Calculated properties

crystal	space group	method	highest polar longitudinal frequency [cm-1]
AlAg2BS4	I-4	r2SCAN meta-GGA	635
cubic SnCsBr3	-	r2SCAN and r2SCAN+rVV10	162
AlInSeS2	Cmc2_1	r2SCAN and r2SCAN+rVV10	517
Mg4As2O	I4/mmm	r2SCAN meta-GGA	560
AgThPO	P4/nmm	r2SCAN meta-GGA	566
strontium vanadate fluorapatite (V3Sr5O12F)	-	r2SCAN meta-GGA	916
Sc5CuS8	F-43m	r2SCAN meta-GGA	406
K3ScP2O8	P-3	r2SCAN meta-GGA	1182